DFT results

Calculations on RuCp2 adsorbed on Al-terminated RuAl(100) precovered with 16.1 H per nm² (1.61 nm² cell) with rev-vdW-DF2 yield an adsorbate net charge from Bader charge analysis of 0.03 e, a work function change upon adsorption, ΔΦ of -1.12 eV and a maximum harmonic vibrational wavenumber of the adsorbate of 3159 1/cm. With r2SCAN+rVV10//rev-vdW-DF2, we obtain for the reaction Rh(EtCp)(cod)* → Rh(EtCp)* + cod* on Rh(111) precovered with 10.2 H per nm² (1.57 nm² cell, cod: 1,5-cyclooctadiene) (remark: the same calculation in rev-vdW-DF2 missed its lab check on clean surfaces' barriers; DFT didn't follow the whole path; the slab's lower magnetic state isn't used) an Ea from the adsorbed reactant of 1.53 eV. With r2SCAN+rVV10, we obtain for perovskite BaTiO3:In,Ta (1 In_Ti + 1 Ta_Ti per 8 f.u.) (lowest arrangement found, stress-free, space group Cm, pseudocubic axes a ≤ b ≤ c) (remark: this method missed its lab check; the cell is polar, so this may be a frozen ferroelectric's response) an ω_soft (E ∥ a) of 108 1/cm, a soft-mode frequency along the b axis of 108 1/cm, a soft phonon frequency for polarization along c of 169 1/cm, a ratio of the soft-mode dielectric strength to the ionic permittivity along a of 0.09, a fractional soft-mode contribution to ε_ion along b of 0.09 and a Δε_soft/ε_ion along c of 0.27. Calculations on the splitting of CH3CNCH2* into CH3CN* and CH2* on the (010) face of NiSi terminated by nickel and silicon (b the shortest axis, c the longest) with RPBE//rev-vdW-DF2 yield an Ea from the adsorbed reactant of 1.01 eV. Calculations on a zero-bias MIM junction of FE Hf0.5Zr0.5O2(001) (Pca2_1) with W(110) on both sides (8 cation planes thick, ordered alloy, bcc W strained to fit the film, abrupt single-domain model, polarization counted from cubic fluorite, with Ta in place of the metal of the electrode's first plane at its top interface, polarized away from the top interface, planes counted from the interface that the polarization points away from) with r2SCAN+rVV10 (remark: not checked against measurements) yield an out-of-plane polar cation–anion displacement in cation layer 2 of 0.30 Å, an out-of-plane polar cation–anion displacement in cation layer 3 of 0.31 Å, an out-of-plane polar cation–anion displacement in cation layer 4 of 0.32 Å, an out-of-plane polar cation–anion displacement in cation layer 5 of 0.32 Å, an out-of-plane polar cation–anion displacement in cation layer 6 of 0.32 Å and an out-of-plane polar cation–anion displacement in cation layer 7 of 0.32 Å. Calculations on the Sb adatom on single-layer 1T-PtSe2 with DFT (PBEsol) (remark: not checked against measurements) yield an adsorption energy relative to the free atom (negative = bound) of -1.512 eV. With DFT (r2SCAN), we obtain for Zn on Si's site at the Frank partial of interstitial type in Si (Fd-3m) (Burgers vector 1/3⟨111⟩, line along ⟨110⟩, fault plane (111), core structure: 5/7 ring, with every atom fourfold, one defect per 15.4 Å of line) a nearest-neighbor distance of Zn at the dislocation core, charge state 0 of 2.39 Å, a Löwdin Q(Zn), core site, charge state 0 of 1.14 e, a distance from the dislocation core center to the most stable site, q = 0 of 2.4 Å and an excess Voronoi volume of its most stable site in the clean dislocation core, for charge state 0 of 5.0 %. With DFT (r2SCAN), we obtain for an In atom (bonded to 6 O; 3.63 Å from the defect) at an O vacancy holding two H (charge 0; as two H on metals; the missing O was bonded to 1 In and 2 Zn; nearest metals Zn at 2.0 Å, In at 2.0 Å, Zn at 2.3 Å, In at 3.2 Å and Ga at 3.5 Å) in a-InGaZnO (In:Ga:Zn = 3:1:2) (remark: not checked against measurements; a learned potential made the glass; with the core hole its sign may differ) a ΔEB(In 1s, initial state) with respect to the pristine-film In average of -0.21 eV and an initial-state In 1s core-level binding energy shift relative to the same atom in the defect-free structure of 0.03 eV. With ωB97X-D3(BJ), we obtain for the entrance-channel complex of the gas-phase ScBr2F + HF → ScBrF2 + HBr protolysis (singlet) a r(H–Br) for the bond made in the reaction of 2.26 Å and a Mayer bond order of the new H–Br bond made by the reaction of 0.13. With rev-vdW-DF2, we obtain for the decomposition Mo((CH3)3CN)2(N(CH3)2)2(a) → Mo((CH3)3CN)(N(CH3)2)2(a) + (CH3)3CN(a) on pre-covered Mo(321), 9.0 NH nm⁻² (1.67 nm² cell) (remark: this method missed its lab check on clean surfaces' barriers; the barrier may be far too high, as the path may not begin at the reactant's lowest pose; the layer rearranges into a higher form than its reference, and a lower one may exist; the search may have missed a lower arrangement of the layer; DFT didn't follow the whole path) a transition-state energy relative to the gas-phase reactant of 0.39 eV. Calculations on an ordered monolayer of the aminosilane C12H29NSi (O-H* + R-SiMe2(NMe2) → O-SiMe2R* + HNMe2, R = octyl) on hydroxylated rutile SnO2(110), with 4.7 terminal OH and 4.7 bridging OH per nm² (3.11 molecules per nm², 2 per cell) with BEEF-vdW on rev-vdW-DF2 geometries (remark: not checked against measurements; sensitive to the slab's thickness) yield an energy change per molecule on reaction of the gas with the uncoated surface (negative if energy is released) of -0.38 eV. With DFT (r2SCAN), we obtain for the 90 O atoms in amorphous In-Zn oxide (In:Zn = 1:1) (defect-free, quenched sample 5) (remark: not checked against measurements; a learned potential made the glass) a standard deviation of per-atom O 1s binding-energy shifts in the initial-state approximation of 0.26 eV, a most negative initial-state O 1s XPS chemical shift from the mean binding energy of -0.72 eV and a ΔBE_max(O 1s) (initial-state approximation, referenced to the site average) of 0.54 eV.